r2SCAN+rVV10 predicts that NbNi2Te3 in P2_1/m, #11 has a states at the Fermi level of 0.42 per eV per atom.
r2SCAN+rVV10 gives BaFeB in P4/nmm, #129 a states at the Fermi level of 0.61 per eV per atom.
r2SCAN meta-GGA gives HoRu2P2 in I4/mmm, #139 a states at the Fermi level of 0.36 per eV per atom.
r2SCAN meta-GGA predicts that Sc5Te3 in P6_3/mcm, #193 has a states at the Fermi level of 0.55 per eV per atom.
r2SCAN meta-GGA predicts that Ir8PdZnB6 in Pmmm, #47 has a states at the Fermi level of 0.38 per eV per atom.
r2SCAN meta-GGA predicts that Ti2Pd2In in P4_2/mnm, #136 has a states at the Fermi level of 0.67 per eV per atom.
r2SCAN meta-GGA predicts that Ba4Sr5 in P6_3/mcm, #193 has a states at the Fermi level of 0.75 per eV per atom.
r2SCAN meta-GGA predicts that Sr2Pd4Sb3P in P-4m2 has a states at the Fermi level of 0.45 per eV per atom.